{"formula": "reaction of Si(CH3)(OSiH3)3 with H2O in water to give Si(OH)(CH3)(OSiH3)2 and SiH3(OH)", "case": "1 M undissociated species in pure water, implicit solvent only", "xc": "LC-ωPBE-D3(BJ)/SMD//B3LYP-D4", "remark": "checked against only a few measurements", "ΔG_rxn at 25 °C [kJ mol⁻¹]": 8.6}
{"formula": "alpha-cristobalite SiO2 (101) surface carrying 4.9 × 10¹⁴ single silanols/cm²", "case": "band of the C-C stretch of CH bonded to two C and Ru (mixed with the bend of CH bonded to two C and Ru; the higher in wavenumber of 2 such; one mode per cell) at the reacting site after the step O-H* + Ru(EtCp)(dmpd) → O-Ru(EtCp)* + Hdmpd (dmpd = 2,4-dimethylpentadienyl), A_cell = 1.6 nm²", "xc": "rev-vdW-DF2", "remark": "not checked against measurements; the product may have lower forms", "infrared intensity I⊥ (per cell, field perpendicular to the surface plane) [km/mol]": 1.1}
{"formula": "wurtzite GaN", "sg": "P63mc", "case": "As on Ga's site, net spin 0 μB at charge +2 and 1 μB at charge +1", "xc": "r2SCAN", "remark": "one charge is never the lowest (negative U); from an extrapolated curve; such values missed their lab check", "energy released on relaxing charge state +1 from the equilibrium geometry of charge state +2 to its own [eV]": 0.89, "Huang-Rhys parameter for charge state +1, from the relaxed geometry of charge state +2": 19}
{"formula": "clean Ru(0001)", "case": "HfI4 adsorbed on a full inhibitor layer of acetic acid (bound by AcOH → C2H3O2* + ½ H2; 7.6 per nm²), less one molecule per cell,, slab cell with a surface area of 1.57 nm²", "xc": "transition-state theory on optB88-vdW//r²SCAN+rVV10", "remark": "not checked against measurements; with estimated vibrations", "log10[k_des,mol (s⁻¹)] at 150 °C": 12.0}
{"formula": "gaseous Hf(NH2)2", "case": "name: diamidohafnium", "xc": "PBE0-D3(BJ)//ωB97X-D3(BJ)", "remark": "not checked against measurements; the spin-orbit correction may lower a closed shell slightly too much; more diffuse functions might bind the anion more", "EA_ad [eV]": 0.21}
{"formula": "one C atom filling a single Co vacancy 3.8 Å beneath the Co/Si-terminated (110) facet of CoSi2", "xc": "rev-vdW-DF2", "remark": "this method missed its lab check on pure metals", "substitutional formation energy (C from CH4(g) − 2 H2(g), Co to ferromagnetic solid Co) [eV]": 4.15}
{"formula": "Si-C bond scission in Si(OH)3-CH3 (low-k SiCOH cluster model) by aqueous OH⁻ in the presence of N(CH3)4⁺", "case": "microsolvated by 3 additional H2O, c(preassociated etchant) = 1 mol/L, associative path", "xc": "ωB97M-V/SMD//B3LYP-D4", "remark": "this method missed its lab check; B3LYP-D4 and ωB97M-V disagree, so the saddle may be misplaced", "overall free-energy barrier ΔG‡ (25 °C, largest climb from the reactants or any earlier minimum) [kJ mol⁻¹]": 125.2, "lg(k/s⁻¹) per bond from Eyring theory at 25 °C and c(preassociated etchant) = 1 mol/L": -9.1}
{"formula": "amorphous TiO2 with 4.1×10¹⁴ OH/cm²", "case": "reaction [C4H9O3P]H* + MoO2Cl2 → [C4H9O3P]MoO2Cl* + HCl at a full inhibitor layer of butylphosphonic acid (bound by BuPO3H2 + OH* → PC4H10O3* + H2O; 3.4 per nm²), slab cell with a surface area of 1.46 nm²", "xc": "optB88-vdW//r²SCAN+rVV10", "remark": "not checked against measurements; a chelated product may be lower; one patch of a glass that a learned potential made; the separated products may be too high", "overall reaction energy, separated reactants to separated products [eV]": 0.26}
{"formula": "two-atom system of uncharged Zr and Os in free space", "case": "lowest state found, positive when the dipole vector (− to +) points toward Os", "xc": "scalar-relativistic r²SCAN", "electric dipole moment at an internuclear distance of 0.35 Å [D]": -1.20, "electric dipole moment at an internuclear distance of 0.4 Å [D]": -3.73, "electric dipole moment at an internuclear distance of 0.45 Å [D]": -3.47, "electric dipole moment at an internuclear distance of 0.5 Å [D]": -1.25, "electric dipole moment at an internuclear distance of 0.6 Å [D]": -3.33, "electric dipole moment at an internuclear distance of 0.7 Å [D]": -5.13}
{"formula": "HF adsorbate on Si(111) with a complete Si–OH termination layer", "case": "molecular adsorption, coverage 0.87 nm⁻²", "xc": "r²SCAN+rVV10", "remark": "an idealized termination", "shortest F-H···O hydrogen bond length, from adsorbate H to acceptor O [Å]": 1.43, "largest F-H bond length change upon adsorption [Å]": 0.074}
{"formula": "beta-Si3N4", "case": "carbon substituting for nitrogen neighboring an interstitial hydrogen atom, charge -1, spin 1/2, on the N site with 3 Si at a mean 1.74 Å, about Cs symmetry, nucleus: C with 1 H at 1.11 Å and 3 Si at 1.82 Å, part of the defect, 3.66 Å from the atom with the most spin", "xc": "HSE06", "remark": "this charge is never the stable one", "smallest-magnitude principal value of the ¹³C hyperfine tensor [MHz]": -0.57, "intermediate-magnitude principal value of the ¹³C hyperfine tensor [MHz]": 0.58, "A(¹³C) principal value (largest in magnitude) [MHz]": -0.66, "core polarisation term of the ¹³C isotropic HFCC [MHz]": 0.50}
{"formula": "4H-SiC", "sg": "P63mc", "case": "interstitial W, net spin 1 μB at charge +3 and 0 μB at charge +2", "xc": "HISS", "remark": "such values missed their lab check", "spectral width of the emission at T = 0 K (e⁻ capture, initial q = +3) [eV]": 0.35, "FWHM at 0 K of the luminescence from hole capture by a centre of charge +2 [eV]": 0.33}